Formula & Symmetry & System & Theory & Remark & Result \\
\hline
Cr2 N4 Nb1 W4 Zr1 & I4mm & - & SevenNet-0 (machine-learned potential) & - & ΔHf -0.60 eV/atom \\
Mo2 Nb2 P7 Ta3 & P3m1 & neutral point defect V_P (site 6 of 7), 42-atom cell, μi = μi(pure element) & r²SCAN+SOC & doubtful: it includes the strain energy of another functional's geometry & E_form 4.38 eV \\
Cu2 Rh1 Sc1 (100) & I4/mmm & thickness t = 5.5 Å & PET-OMAD-S (machine-learned potential) & - & surface formation energy 2.01 J/m² \\
ζ-Cu10Sn3 & P63/m & point defect Bi_Sn, 1 of 6 replaced & r²SCAN+SOC & doubtful: it includes the strain energy of another functional's geometry & substitution energy 1.25 eV \\